| Compound | Case | Method | Remark | Vertical level above valence band of InP (charge +1 to 0) [eV] | Relaxation energy after the vertical transition (charge +1 to 0) [eV] | Vertical level above valence band of InP (charge 0 to +1) [eV] | Relaxation energy after the vertical transition (charge 0 to +1) [eV] | Mass-weighted displacement ΔQ between the charge states (+1/0) [amu^½ Å] |
|---|---|---|---|---|---|---|---|---|
| In on the P site near the interface of Al2O3 on In-terminated InP(001) | 4.7 Å into the InP from interface 2, the lower cation-terminated (001) face of InP against Al2O3, at a site bonded to 4 In | DFT-HSE06 | one site in one model; a metastable level; this method missed its lab check | 0.80 | 0.30 | 0.23 | 0.28 | 4.0 |